Calculated properties

amorphous InGaZnO4 with a low mass density of 5.53 g cm⁻³, O atom (bonded to 2 In and 1 Zn; 2.70 Å from the defect) at interstitial H (charge -1; as H on metal; nearest metals In at 2.0 Å, In at 2.0 Å, Zn at 2.4 Å, Zn at 2.9 Å and In at 3.1 Å); r²SCAN (remark: not checked against measurements; a learned potential made the glass; usually not the lowest form at this charge; without the cell's charged background, about 0.2 eV higher per unit of positive charge; with the core hole its sign may differ); initial-state oxygen 1s core-electron binding energy minus its mean value in the film without defects: -0.56 eV; initial-state chemical shift of the O 1s XPS binding energy from the same atom's defect-free value: -0.15 eV